Simulation summary

atomic H adsorbed on Al-terminated θ-CuAl2(001) precovered with 15.7 Al per nm², in-plane cell area 1.46 nm² by rev-vdW-DF2 => nearest-neighbour H_ads–Al_surf distance 1.60 Å